the reaction Co(CO)3(NO)* → Co(CO)2(NO)* + CO* on Co/Si-terminated CoSi2(110) by optB88-vdW//rev-vdW-DF2 (remark: this method puts whole depositions too far uphill; a bond is so stretched that an adsorbate may be little more than its pieces; a ligand is bound by another atom than usual) → reaction energy (each species adsorbed separately) -0.73 eV
NH3* dissociation to NH2* and H* on the Mo(110) surface with 2.3 preadsorbed EtCp ligands per nm², periodic surface cell of 1.75 square nanometres by r²SCAN+rVV10//rev-vdW-DF2 (remark: not checked against measurements) → reaction energy (each species adsorbed separately) -1.26 eV